crystal, symmetry, system, theory, remark, E_vac − E_F [eV]
CoPd, -, "(100)-cut slab, ~8 Å thick ({110} of the parent cubic lattice), outermost Pd replaced by Ni", GGA-PBEsol, -, 4.48
ordered PdGe0.5Si0.5(010) surface, "Pmc2_1, No. 26", 12.6 Å thick film, GGA-PBE, -, 4.33
Al2AsInLu2(010) surface, "Amm2, No. 38", 4.2 Å thick film, PBE+D3, -, 3.67
IrO4W(001) surface, "P2_1/c, No. 14", 7.8 Å thick film, GGA-PBE, -, 5.34
Fe2NNiO(110) surface, "I4mm, No. 107", 4.0 Å thick film, DFT-LDA, -, 4.71
iron diantimonide, -, "(001)-cut slab, film thickness ~8 Å", rVV10, -, 4.47
ordered W0.5Mo0.5Si2(010) surface, "P2_1/m, No. 11", 6.8 Å thick film, r²SCAN, -, 4.25
C2Ga13, -, "(0001)-cut slab, roughly 12 Å in thickness, outermost Ga sites occupied by Sn", revPBE, -, 4.45
GeMoSi(110) surface, "I4mm, No. 107", 11.5 Å thick film, optB88-vdW, -, 4.47
TiAl4, C2/m, "(100) surface, 10.9 Å film", DFT-LDA, -, 4.52
RuGe, Pm-3m, "(110) surface, 17.2 Å film", HSE, -, 5.01
α-ZrSi, Pnma, "(010) surface, 9.4 Å film", GGA-PBEsol, -, 3.59
SeTa2(100) surface, "P4/nmm, No. 129", 5.0 Å thick film, rev-vdW-DF2, -, 4.02
ZrTaCN, R3m, "(11-20) surface, 9.6 Å film", GGA-PBE, -, 3.31
Zr2Sn2S4Te3Se, -, sheet, GGA-PBEsol, doubtful, 5.10
Co3Fe(110) surface, "Pmmm, No. 47", 8.0 Å thick film, GGA-PBE, -, 3.95
titanium monosilicide, -, "(100)-cut slab, roughly 10 Å in thickness, outermost Si sites occupied by Al", GGA-PBE, -, 3.10
AuPt, -, "(110)-cut slab, roughly 8 Å in thickness, outermost Au sites occupied by Li", GGA-PBEsol, -, 4.30
AuAg, -, "(11-20) film, about 7 Å thick", rSCAN, -, 4.76
In3Sn(010) surface, "Cm, No. 8", 8.3 Å thick film, r2SCAN+D3(BJ)+SOC, -, 4.24
Cu4Pt, -, "(001)-cut slab, around 13 Å thick, {110} surface in the parent cubic setting", GGA-PBE, -, 4.30
N4Nb3V(11-20) surface, "P-6m2, No. 187", 5.8 Å thick film, r²SCAN, -, 3.86
Na3Bi, -, "(10-10) film, about 9 Å thick, with K for the outermost Na", PBEsol+D3(BJ), -, 2.20
LaAu, Cmcm, "(010) surface, 22.7 Å film", vdW-DF, -, 2.07
In3Y, -, "(111)-cut slab, roughly 10 Å in thickness, outermost In sites occupied by Tl", r2SCAN+rVV10, -, 3.95
ordered AlP0.75Sb0.25(11-20) surface, "R3m, No. 160", 6.0 Å thick film, GGA-PBEsol, -, 5.15
ordered RuGe0.5Si0.5, -, "(100)-cut slab, roughly 10 Å in thickness, outermost Ge sites occupied by Sn", r²SCAN, -, 4.43
ordered Zr0.5Ti0.5Si2(001) surface, "C2/m, No. 12", 7.2 Å thick film, GGA-PBEsol, -, 4.27
CsRb3, Fm-3m, "(110) surface, 16.0 Å film", revPBE, -, 2.12
AlCu5(100) surface, "C2/m, No. 12", 19.0 Å thick film, GGA-PBE, -, 4.85
technetium, -, "(0001)-cut slab, roughly 9 Å in thickness, outermost Tc sites occupied by W", DFT-LDA, -, 5.48
rock salt aluminium arsenide(001) surface, "Fm-3m, No. 225", 10.5 Å thick film, GGA-PBEsol, -, 4.89